Simulation summary

NiGa [Pm-3m, #221], cleavage along the (100) plane, cut between atomic planes 1.44 Å apart, with Ga outermost on one side and Ni on the other | RPBE on rescaled r2SCAN geometries (remark: not checked against measurements; may be of another magnetic state) | relaxed work of separation W_sep in the 1×1 surface cell (both surfaces combined): 3.09 J/m² | unrelaxed work of separation (both surfaces combined): 3.30 J/m² | rigid-block cohesive strength estimated at the separation of maximum traction in r2SCAN: 18.9 GPa